Computed values

formula & space group & case & method & remark & result \\
\hline
V₇W₂Mo₂ intermetallic & C2/m, No. 12 & - & HSE03 & - & calculated band gap Eg 0.00 eV \\
BaMg₇Al₅ intermetallic & Cm, No. 8 & neutral Mg-site vacancy (next to 6 Al, 1 Ba and 7 Mg), calculated in a cell of 26 atoms & sX-LDA & - & DOS within ~0.4 eV of EF 0.401 states/eV per atom \\
NbW₃Mo₂ intermetallic & P4/mmm, No. 123 & Hf on the W site (next to 8 W), on 1 of 12 sublattice sites & DFT (r2SCAN) & - & DOS within ~0.4 eV of EF 0.428 states/eV per atom \\
FrLuSe2 & R-3m & (11-20) surface, 4.1 Å film & hybrid DFT (HSE06) & - & electron affinity 2.07 eV \\
ordered Si₀.₅Ge₀.₅ & C2/m, No. 12 & (001) facet, 6.7 Å slab, dangling bonds saturated with H & DFT-PBEsol & - & minimum pair distance r_min (H atoms omitted) 2.368 angstrom \\
In₄SSe₂Te₃ & Cm, No. 8 & Ge on the In site (next to 5 Te), on 1 of 12 sublattice sites & rVV10 & doubtful: the cells may differ in a second way, such as a distortion that only some of them made, so their differences needn't come from the stated change & DOS within ~0.4 eV of EF 0.321 states/eV per atom \\
Ru₂CuAl₃ intermetallic & P4/mmm, No. 123 & (101) facet, d_slab = 11.4 Å & hybrid DFT (HSE06) & - & vacuum work function 3.86 eV \\
TiVWFe₉ intermetallic & R3m, No. 160 & - & DFT (r2SCAN) & doubtful: it includes the strain energy of another functional's geometry & E_f 0.25 eV atom⁻¹ \\
MgMoO₄ (magnesium molybdenum oxide) & Cmcm, No. 63 & neutral Mg-site vacancy, calculated in a cell of 36 atoms & DFT-PBEsol & - & net magnetic moment of the simulation cell (spin only) 1.999 μ_B; largest single-site spin moment (m_max) 0.292 μ_B \\
GaAlPAs & Cm & - & DFT-PBEsol & doubtful & one-third of the trace of the high-frequency dielectric tensor 10.40; zero-frequency electronic refractive index (directional average) 3.224 \\
K₄ThO₄ (potassium thorium oxide) & C2/m, No. 12 & (010) facet, d_slab = 3.7 Å & DFT-PBEsol & - & surface energy 0.50 J/m2 \\
NbSe₂IBr & P-1, No. 2 & - & r2SCAN-L & doubtful: it includes the strain energy of another functional's geometry & E_f -0.84 eV atom⁻¹ \\
BaScAuS₃ (barium scandium gold sulfide) & P2₁/m, No. 11 & neutral Au-site vacancy, 48-atom supercell, referenced to the pure elements & hybrid DFT (HSE06) & doubtful: it includes the strain energy of another functional's geometry & ΔEf -0.16 eV \\
Pd₃AuSn₆ intermetallic & R-3m, No. 166 & - & rev-vdW-DF2 & - & DOS within ~0.2 eV of EF 0.344 states/eV per atom \\
IrAgCu₆ intermetallic & P4/mmm, No. 123 & Cd on the Ag site, on 1 of 4 sublattice sites & hybrid DFT (HSE06) & - & DOS within ~0.4 eV of EF 0.296 states/eV per atom \\
HfTiMo₂N₂ (hafnium titanium molybdenum nitride) & Pm, No. 6 & neutral Hf-on-Ti antisite, 24-atom supercell, referenced to the pure elements & DFT-PBEsol & - & ΔEf 0.40 eV \\